{"formula": "ordered ZnSe0.25S0.75", "sg": "P-43m", "case": "substitutional B impurity at the S site, ordered compound, μi set to the pure elements", "xc": "r²SCAN with HSE06 band edges", "remark": "not checked against measurements", "formation energy with the Fermi level at midgap [eV]": 5.86, "lowest-formation-energy charge state at midgap [e]": -1}
{"formula": "luzonite Ga3AlAs4", "sg": "P-43m", "case": "interstitial Au, an ordered alloy, with the pure elements as reservoirs", "xc": "HSE", "remark": "a lower state may be missing; not checked against measurements", "formation energy with the Fermi level at midgap [eV]": 2.47, "lowest-formation-energy charge state at midgap [e]": 1, "E_f(q = +1, EF = E_VBM) [eV]": 1.63, "E_f(q = -1, EF = E_VBM) [eV]": 4.15}
{"formula": "ordered Hf0.5Zr0.5O2", "sg": "Cmmm", "case": "substitutional Pd impurity at the Zr site, each chemical potential set to the energy per atom of the pure element", "xc": "rev-vdW-DF2 with HSE06 band edges", "remark": "not checked against measurements", "formation energy with the Fermi level at midgap [eV]": 9.79, "lowest-formation-energy charge state at midgap [e]": -1}
{"formula": "ordered Mg0.25Zn0.75Se", "sg": "P-43m", "case": "substitutional Cu impurity at the Zn site, ordered compound, μi set to the pure elements", "xc": "rev-vdW-DF2 with HSE06 band edges", "remark": "not checked against measurements", "formation energy with the Fermi level at midgap [eV]": 1.47, "lowest-formation-energy charge state at midgap [e]": -1}
{"formula": "tetragonal perovskite barium titanate", "case": "substitutional Bi impurity at the Ti site, each chemical potential set to the energy per atom of the pure element", "xc": "HSE", "remark": "the perfect host is probably unstable at 0 K; a hybrid suits this metal reservoir poorly; not checked against measurements", "formation energy with the Fermi level at midgap [eV]": 7.91, "lowest-formation-energy charge state at midgap [e]": 1, "E_f(q = +1, EF = E_VBM) [eV]": 6.24, "E_f(q = -1, EF = E_VBM) [eV]": 9.89}
{"formula": "MgZnSe2", "sg": "P-4m2", "case": "Pt on Zn's site, an ordered alloy, with the pure elements as reservoirs", "xc": "rev-vdW-DF2 with HSE06 band edges", "remark": "not checked against measurements", "formation energy with the Fermi level at midgap [eV]": 3.02, "lowest-formation-energy charge state at midgap [e]": 0.00}
{"formula": "ordered Ga0.125Al0.875N", "sg": "Cm", "case": "substitutional Re impurity at the Ga site, ordered compound, μi set to the pure elements", "xc": "r²SCAN with HSE06 band edges", "remark": "not checked against measurements", "formation energy with the Fermi level at midgap [eV]": 4.67, "lowest-formation-energy charge state at midgap [e]": 1}
{"formula": "ordered In0.25Al0.75P", "sg": "P-43m", "case": "F in an interstitial position, ordered compound, μi set to the pure elements", "xc": "r²SCAN with HSE06 band edges", "remark": "a lower state may be missing; not checked against measurements", "formation energy with the Fermi level at midgap [eV]": -2.70, "lowest-formation-energy charge state at midgap [e]": -1}
{"formula": "ordered Ga0.25Al0.75P", "sg": "P-43m", "case": "substitutional Sn impurity at the Al site, ordered compound, μi set to the pure elements", "xc": "rev-vdW-DF2 with HSE06 band edges", "remark": "not checked against measurements", "formation energy with the Fermi level at midgap [eV]": 1.46, "lowest-formation-energy charge state at midgap [e]": 1}
{"formula": "InAlP2", "sg": "P-4m2", "case": "Gd on Al's site, with the pure elements as reservoirs", "xc": "rev-vdW-DF2 with HSE06 band edges", "remark": "not converged with the cell's size; the guest's 4f shell is frozen; not checked against measurements", "formation energy with the Fermi level at midgap [eV]": -0.01, "lowest-formation-energy charge state at midgap [e]": 0.00}
{"formula": "silicon carbodiimide nitride", "sg": "Aea2", "case": "K in an interstitial position, each chemical potential set to the energy per atom of the pure element", "xc": "r²SCAN with HSE06 band edges", "remark": "a lower state may be missing; not checked against measurements", "formation energy with the Fermi level at midgap [eV]": -0.98, "lowest-formation-energy charge state at midgap [e]": 1}
{"formula": "rock-salt PbSe", "sg": "Fm-3m", "case": "Ge on Pb's site, with the pure elements as reservoirs", "xc": "HSE", "remark": "not checked against measurements", "formation energy with the Fermi level at midgap [eV]": 1.03, "lowest-formation-energy charge state at midgap [e]": 0.00, "E_f(q = 0, EF = E_VBM) [eV]": 1.03}
{"formula": "galena (lead sulfide)", "sg": "Fm-3m", "case": "substitutional Se impurity at the S site, each chemical potential set to the energy per atom of the pure element", "xc": "HSE", "remark": "not checked against measurements", "formation energy with the Fermi level at midgap [eV]": 0.00, "lowest-formation-energy charge state at midgap [e]": 0.00, "E_f(q = 0, EF = E_VBM) [eV]": 0.00}
{"formula": "hafnium silicate", "sg": "I41/amd", "case": "Co in an interstitial position, growth conditions chosen to minimise the dopant's formation energy, Co chemical potential 0 eV referenced to the element", "xc": "r²SCAN with HSE06 band edges", "remark": "a lower state may be missing; not checked against measurements", "formation energy with the Fermi level at midgap [eV]": 3.23}
{"formula": "zinc-blende CdTe", "sg": "F-43m", "case": "S on Te's site, with the pure elements as reservoirs", "xc": "r²SCAN+rVV10 with HSE06 band edges", "remark": "not checked against measurements", "formation energy with the Fermi level at midgap [eV]": -0.31, "lowest-formation-energy charge state at midgap [e]": 0.00}
{"formula": "alpha-MoO3", "sg": "Pnma", "case": "interstitial Cu, with the pure elements as reservoirs", "xc": "rev-vdW-DF2 with HSE06 band edges", "remark": "a lower state may be missing; not checked against measurements", "formation energy with the Fermi level at midgap [eV]": -0.26, "lowest-formation-energy charge state at midgap [e]": 1}
{"formula": "cubic scandium oxide", "case": "substitutional Nb impurity at the Sc site, site 8a, first shell 6 × O at 2.12 Å on average, μi = μi(elemental)", "xc": "r²SCAN with HSE06 band edges", "remark": "not checked against measurements", "formation energy with the Fermi level at midgap [eV]": 1.95, "lowest-formation-energy charge state at midgap [e]": 2}
{"formula": "ordered AlSb0.75As0.25", "sg": "P-43m", "case": "substitutional Hf impurity at the Al site, ordered compound, μi set to the pure elements", "xc": "HSE", "remark": "a hybrid suits this metal reservoir poorly; not checked against measurements", "formation energy with the Fermi level at midgap [eV]": 1.21, "lowest-formation-energy charge state at midgap [e]": 1, "E_f(q = +1, EF = E_VBM) [eV]": 0.50, "E_f(q = 0, EF = E_VBM) [eV]": 1.60}
{"formula": "1T-hafnium disulfide", "case": "substitutional K impurity at the Hf site, each chemical potential set to the energy per atom of the pure element", "xc": "rev-vdW-DF2 with HSE06 band edges", "remark": "a lower state may be missing; not checked against measurements", "formation energy with the Fermi level at midgap [eV]": 5.26, "lowest-formation-energy charge state at midgap [e]": -3}
{"formula": "YAG (YAG)", "sg": "Ia-3d", "case": "substitutional vanadium impurity at the Y site, each chemical potential set to the energy per atom of the pure element", "xc": "rev-vdW-DF2 with HSE06 band edges", "remark": "not checked against measurements", "formation energy with the Fermi level at midgap [eV]": 4.97, "lowest-formation-energy charge state at midgap [e]": 0.00}
{"formula": "trigonal lithium niobate", "case": "substitutional Rh impurity at the Nb site, each chemical potential set to the energy per atom of the pure element", "xc": "HSE", "remark": "a hybrid suits this metal reservoir poorly; not checked against measurements", "formation energy with the Fermi level at midgap [eV]": 8.28, "lowest-formation-energy charge state at midgap [e]": -2, "E_f(q = +1, EF = E_VBM) [eV]": 7.44, "E_f(q = 0, EF = E_VBM) [eV]": 9.08, "E_f(q = -1, EF = E_VBM) [eV]": 11.07, "E_f(q = -2, EF = E_VBM) [eV]": 13.41}
{"formula": "calcium fluoride", "sg": "Fm-3m", "case": "substitutional Br impurity at the F site, each chemical potential set to the energy per atom of the pure element", "xc": "r²SCAN with HSE06 band edges", "remark": "not checked against measurements", "formation energy with the Fermi level at midgap [eV]": 5.27, "lowest-formation-energy charge state at midgap [e]": 0.00}
{"formula": "ordered GeSe0.75S0.25", "sg": "P-1", "case": "substitutional Sb impurity at the S site, ordered compound, μi set to the pure elements", "xc": "r²SCAN+rVV10 with HSE06 band edges", "remark": "not checked against measurements", "formation energy with the Fermi level at midgap [eV]": 1.42, "lowest-formation-energy charge state at midgap [e]": -1}
{"formula": "rhombohedral antimony telluride", "sg": "R-3m", "case": "K in an interstitial position, each chemical potential set to the energy per atom of the pure element", "xc": "rev-vdW-DF2 with HSE06 band edges", "remark": "an unsure finite-size correction; a lower state may be missing; not converged with the cell's size; not checked against measurements", "formation energy with the Fermi level at midgap [eV]": -0.15, "lowest-formation-energy charge state at midgap [e]": 1}